DFT results

With r2SCAN+rVV10, we obtain for monoclinic Sr<sub>5</sub>CaTe<sub>6</sub> (space group C2/m, no. 12) an average QTAIM charge of Sr of 1.48 e, an average QTAIM charge of Ca of 1.50 e and an average QTAIM charge of Te of -1.48 e. Calculations on tetragonal strontium oxyorthosilicate (space group P4/ncc, no. 130) with r²SCAN yield an average QTAIM charge of Sr of 1.60 e, an average QTAIM charge of Si of 3.29 e and an average QTAIM charge of O of -1.62 e. Calculations on MoUCa2O6 (space group No. 146) with r2SCAN+U yield an average QTAIM charge of Ca of 1.59 e, an average QTAIM charge of U of 2.75 e, an average QTAIM charge of Mo of 1.99 e and an average QTAIM charge of O of -1.32 e. With r²SCAN, we obtain for NbNi6Sb (space group Pmm2) an average QTAIM charge of Nb of 1.26 e, an average QTAIM charge of Ni of -0.27 e and an average QTAIM charge of Sb of 0.33 e. Calculations on Ir2Zn5 (space group C2/c) with r²SCAN yield an average QTAIM charge of Ir of -0.98 e and an average QTAIM charge of Zn of 0.39 e. Calculations on monoclinic Pd<sub>6</sub>ZnAl<sub>3</sub> (space group P2<sub>1</sub>/m, no. 11) with r²SCAN yield an average QTAIM charge of Pd of -0.99 e, an average QTAIM charge of Zn of 0.45 e and an average QTAIM charge of Al of 1.83 e. With r²SCAN, we obtain for tetragonal CaCo<sub>4</sub>B<sub>4</sub> (space group P4<sub>2</sub>/n, no. 86) an average QTAIM charge of Ca of 1.39 e, an average QTAIM charge of Co of 0.02 e and an average QTAIM charge of B of -0.37 e. With r²SCAN, we obtain for cubic Y<sub>12</sub>Ru<sub>6</sub>Bi (space group Im-3, no. 204) an average QTAIM charge of Y of 1.29 e, an average QTAIM charge of Ru of -2.12 e and an average QTAIM charge of Bi of -2.02 e. Calculations on orthorhombic CaLa<sub>2</sub>Te<sub>3</sub> (space group Immm, no. 71) with r2SCAN+rVV10 yield an average QTAIM charge of Ca of 1.43 e, an average QTAIM charge of La of 1.52 e and an average QTAIM charge of Te of -1.49 e. Calculations on NdBO3 (space group P-1) with r²SCAN yield an average QTAIM charge of Nd of 2.30 e, an average QTAIM charge of B of 2.41 e and an average QTAIM charge of O of -1.57 e. Calculations on tetragonal NiIr<sub>2</sub>Zn<sub>4</sub> (space group I4/mmm, no. 139) with r²SCAN yield an average QTAIM charge of Ni of -0.10 e, an average QTAIM charge of Ir of -0.88 e and an average QTAIM charge of Zn of 0.46 e. Calculations on trigonal In<sub>2</sub>VTe<sub>4</sub> (space group P-3m1, no. 164) with r2SCAN+rVV10 yield an average QTAIM charge of In of 0.79 e, an average QTAIM charge of V of 1.09 e and an average QTAIM charge of Te of -0.67 e. Calculations on monoclinic La<sub>4</sub>Al<sub>2</sub>O<sub>9</sub> (space group P2<sub>1</sub>/c, no. 14) with r²SCAN yield an average QTAIM charge of La of 2.17 e, an average QTAIM charge of Al of 2.55 e and an average QTAIM charge of O of -1.53 e. With r2SCAN+rVV10, we obtain for orthorhombic Cs<sub>3</sub>RbAu (space group Cmcm, no. 63) an average QTAIM charge of Cs of 0.45 e, an average QTAIM charge of Rb of -0.28 e and an average QTAIM charge of Au of -1.08 e. With r²SCAN, we obtain for monoclinic La<sub>2</sub>Pd<sub>3</sub>Sn<sub>2</sub> (space group C2/m, no. 12) an average QTAIM charge of La of 1.46 e, an average QTAIM charge of Pd of -0.82 e and an average QTAIM charge of Sn of -0.23 e. Calculations on Cs5KI6 (space group C2/m) with r2SCAN+rVV10 yield an average QTAIM charge of Cs of 0.81 e, an average QTAIM charge of K of 0.85 e and an average QTAIM charge of I of -0.82 e.